First-principles data

Compound; Case; Method; Remark; Result
interstitial H defect in the near-interface region of an amorphous Al2O3/monolayer MoS2 stack; 2.4 Å into the amorphous Al2O3 from interface 1, bonded to 1 O at charge +1, bonded to 1 H at charge -1; HSE06+D3(BJ); "one site in one model; the defect moves or rebonds away from this site; its depth differs with its charge; this method missed its lab check"; U_eff = E(q+1) + E(q−1) − 2E(q) at q = 0 -3.29 eV
initially bare Si(100), with buckled dimers (p(2×2)), then modified (added HCl: 1.7 per nm²); recoil ejection of SiCl from the surface, kick along the outward normal to the group SiCl as a whole, which has 3 Si-Si bonds to the surface and whose Si lies 1.94 Å below the highest atom, 1.18 nm² cell at 0 K; HSE06 on r2SCAN geometries; the same calculation in r2SCAN missed its lab check on differences between elements' cohesive energies; energy required to fully detach neutral SiCl without re-optimisation of either fragment 6.30 eV
transition state for the gas-phase ligand-exchange reaction Ti(CH3)Cl3 + Al(C2H5)3 → Ti(C2H5)(CH3)Cl2 + Al(C2H5)2Cl; singlet path, step 1 of 2; ωB97X-D3(BJ); -; "Ti–Cl distance (bond broken in the reaction) 2.25 angstrom; MBO(Ti–Cl) for the bond broken during the reaction 0.90; Al–C distance (bond broken in the reaction) 1.98 angstrom; MBO(Al–C) for the bond broken during the reaction 0.98; Ti–C distance (bond formed in the reaction) 3.30 angstrom; Mayer bond order of the new Ti–C bond made by the reaction 0.06"
w-ZnO:Be with Be at 8.33% of cation sites; (0001) film at +1% biaxial strain, one quasi-random Zn44Be4O48 cell, lowest unconstrained path found for polarization reversal in 48 formula units; r2SCAN+rVV10; -; "VTS per cation 22.94 Å^3; c/a ratio in the transition-state geometry 1.602; calculated band gap (at the transition state) 1.45 eV"
Si2H6* → 2 SiH3* on acac-precovered Ir(111) (3.1 acac/nm²); 1.61 nm² cell, acac: acetylacetonate; rev-vdW-DF2; "this method missed its lab check on clean surfaces' barriers; a bond is so stretched that an adsorbate may be little more than its pieces; the layer rearranges into a higher form than its reference, and a lower one may exist; the layer has a lower arrangement that the search missed; the search may have missed a lower arrangement of the layer; the path may rise further; only an estimate, as no saddle converged"; reverse activation barrier from the separately adsorbed products 3.75 eV
In2O3 (amorphous); O atom (neighbours In at 2.03 Å (which has 5 O), In at 2.07 Å (6 O), In at 2.17 Å (6 O)), defect-free, quenched sample 7, 1 eV broadening, energy scale calibrated to ZnO's measured peak; LAK with a full core hole on r2SCAN geometries; "not checked against measurements; a learned potential made the glass"; "X-ray absorption cross-section σ at O K-edge peak 1 of 3 0.91 Mb; σ_abs at O K-edge peak 2 of 3 0.72 Mb; O K-edge XANES intensity at the top of peak 3 of 3 (as a cross section) 0.51 Mb"
lanthanum and vanadium co-doped o-HfO2 (Pbcn), dopant contents 6.25% La and 6.25% V of cation sites; stress-free, one quasi-random Hf28La2V2O64 cell; r2SCAN+rVV10; not checked against measurements; "smallest pseudocubic lattice constant 4.952 angstrom; second-longest pseudocubic lattice parameter 5.181 angstrom; maximum pseudocubic lattice parameter 5.671 angstrom"
adsorbate-free Cu (111) facet; "C atom (bonded to H, 2 C and Sc; one of 10 alike) of intact adsorbed ScCp3, coverage 1.14 per nm²"; r2SCAN ΔSCF on r2SCAN+rVV10 geometries; "its lab check passed, but had no case like this; partly dissociated, with a bond stretched by over 18%; a charge-transfer final state, so the main line may lie higher"; C 1s binding energy (referenced to the Fermi level, calibrated to one measured line) 284.84 eV